| crystal | space group | functional | result |
|---|---|---|---|
| LuTl$_3$ | Pm$\bar{3}$m, No. 221 | r2SCAN meta-GGA | 6p orbital population per Tl atom (occupied states) 1.8; mean energy of the filled thallium 6p states measured from the Fermi level -3.10 eV |
| Bi2IrSe4Cl | C2/m | r²SCAN+rVV10 | 6s orbital population per Bi atom (occupied states) 1.9; mean energy of the filled bismuth 6s states measured from the valence band edge -10.37 eV; 6p orbital population per Bi atom (occupied states) 2.3; 5d orbital population per Ir atom (occupied states) 7.7; mean energy of the filled iridium 5d states measured from the valence band edge -2.38 eV; 4p orbital population per Se atom (occupied states) 4.4 |
| EuMnNH$_2$ | P4/mmm, No. 123 | r2SCAN meta-GGA | 2p orbital population per N atom (occupied states) 4.1; mean energy of the filled nitrogen 2p states measured from the Fermi level -3.62 eV; 1s orbital population per H atom (occupied states) 1.1; mean energy of the filled hydrogen 1s states measured from the Fermi level -6.06 eV |
| Tl3Bi2ScSe6 | C2/m | r²SCAN+rVV10 | 6s orbital population per Tl atom (occupied states) 1.9; mean energy of the filled thallium 6s states measured from the valence band edge -4.88 eV; 6p orbital population per Tl atom (occupied states) 1.0; 6s orbital population per Bi atom (occupied states) 2.0; mean energy of the filled bismuth 6s states measured from the valence band edge -10.55 eV; 6p orbital population per Bi atom (occupied states) 2.3 |
| Cs$_2$RbNpF$_8$ | I$\bar{4}$m2, No. 119 | r²SCAN+U | 5f orbital population per Np atom (occupied states) 3.3; mean energy of the filled neptunium 5f states measured from the valence band edge -1.34 eV; 2p orbital population per F atom (occupied states) 5.6; mean energy of the filled fluorine 2p states measured from the valence band edge -2.23 eV |
| CsHg | P-1 | r2SCAN meta-GGA | 5p orbital population per Cs atom (occupied states) 6.0; mean energy of the filled cesium 5p states measured from the Fermi level -10.79 eV; 5d orbital population per Hg atom (occupied states) 10; mean energy of the filled mercury 5d states measured from the Fermi level -7.63 eV |
| K2LaPuO4 | P2/m | r²SCAN+U | 3p orbital population per K atom (occupied states) 5.9; mean energy of the filled potassium 3p states measured from the valence band edge -14.82 eV; 5d orbital population per La atom (occupied states) 1.2; mean energy of the filled lanthanum 5d states measured from the valence band edge -3.92 eV; 4f orbital population per La atom (occupied states) 0.2; mean energy of the filled lanthanum 4f states measured from the valence band edge -3.11 eV |
| Zn2Ga2O5 | R3m | r2SCAN meta-GGA | 2p orbital population per O atom (occupied states) 5.1; mean energy of the filled oxygen 2p states measured from the valence band edge -3.04 eV |